α-aluminium oxide (No. 167), F-on-O substitution, charge 0, spin 1/2, about C2 symmetry, nucleus: Al with 6 O at 1.82 to 1.99 Å, 2.76 Å from the atom with the most spin, mean of 2 alike; PBEsol on HSE06 geometries (remark: this charge is never the stable one; the isotropic part lacks core polarization); ²⁷Al isotropic hyperfine coupling constant 48.4 MHz; axial part b of the aluminum-27 hyperfine interaction (A∥ = A$_{iso}$ + 2b) 1.17 MHz